{"compound": "Li2Sr3B26", "space_group": "Pbam", "method": "DFT (r2SCAN)", "bulk modulus [GPa]": 153}
{"compound": "HfCu4Al8", "space_group": "I4/mmm", "system": "H interstitial", "method": "DFT (r2SCAN)", "binding energy of one added H atom [eV]": -0.66, "volume that one added H atom takes up [Å³]": 2.8, "change of the cell's net moment with one H atom added [μB]": 0.00}
{"compound": "CaHg2Cd2O4(OH)F", "space_group": "C2/m", "method": "G0W0 with spin-orbit coupling", "calculated band gap [eV]": 2.8}
{"compound": "Li8Sr3Ca3CuP3N12", "space_group": "P21", "method": "an estimate of Ce³⁺'s light (r2SCAN+U ΔSCF and a learned potential's force constants)", "estimated Stokes shift of Ce³⁺ [eV]": 0.42, "estimated width of each of Ce³⁺'s two emission bands at 300 K [meV]": 277}